Simulation summary

Task: estimate the r²SCAN+rVV10 result for a top Ga atom (originally bonded to 3 N and 3 F) carrying 1 HCOO (the surface has 1 F fewer) on GaN(0001) with 3 F per 4 outermost Ga atoms (periodic surface cell, 1.40 nm² in area) (remark: the polar slab has an unscreened field).
Answer: Bader charge q of the gallium atom 1.75 e, summed ligand Bader charge -0.62 e, outward atomic displacement of Ga -0.12 Å, shortest Ga–surface bond length 1.93 Å and number of bonds anchoring the gallium atom to the surface that remain 3